Calculated properties

- GaInAlN3(100) surface (space group C2/m, No. 12), film thickness 22.5 Å: PET-OMAD-S (machine-learned potential) surface energy σ 2.05 J m⁻²
- InGaSb2(11-20) surface (space group P3m1, No. 156), film thickness 4.5 Å: DFT (PBEsol) surface energy σ 0.38 J m⁻²
- MnPd2Li(110) surface (space group Fm-3m, No. 225), film thickness 4.3 Å: DFT (PBEsol) surface energy σ 1.42 J m⁻²
- Pb6SeS5(010) surface (space group C2/m, No. 12), film thickness 12.8 Å: r2SCAN meta-GGA (remark: doubtful: it includes the strain energy of another functional's geometry) surface energy σ 0.37 J m⁻²
- orthorhombic Cu2GeSe3(100) surface (space group Imm2, No. 44), film thickness 7.9 Å: MACE-MPA-0 (machine-learned potential) surface energy σ 0.29 J m⁻²
- ReTe2(001) surface (space group Pa-3, No. 205), film thickness 6.5 Å: MACE-MPA-0 (machine-learned potential) surface energy σ 0.22 J m⁻²
- W3GeSi5(010) surface (space group Imm2, No. 44), film thickness 14.6 Å: DFT (PBE) surface energy σ 2.71 J m⁻²
- white tin (Sn), (001) surface plane, film thickness 4.0 Å: DFT (PBEsol) surface energy σ 0.59 J m⁻²; vs experiment: Sn (I41/amd): mean surface energy = 0.685 J/m² (in Sn vapour, wire stretching)
- InAl3As4 (space group Cm), (010) surface, 6.1 Å film: r2SCAN meta-GGA (remark: doubtful: it includes the strain energy of another functional's geometry) surface energy σ 0.74 J m⁻²
- Fe2CoNiB2(110) surface (space group Fmm2, No. 42), film thickness 3.5 Å: PET-OMat-S (machine-learned potential) surface energy σ 2.41 J m⁻²
- Ag(100) surface (space group C2/m, No. 12), film thickness 8.8 Å: PET-MAD-S 1.6 (machine-learned potential) surface energy σ 1.10 J m⁻²; vs experiment: Ag (Fm-3m): mean surface energy = 1.14 J/m²
- In (space group I4/mmm), (001) surface, 4.6 Å film: DFT (PBEsol) (remark: doubtful: it includes the strain energy of another functional's geometry) surface energy σ 0.59 J m⁻²; vs experiment: In (I4/mmm): mean surface energy = 0.6 J/m²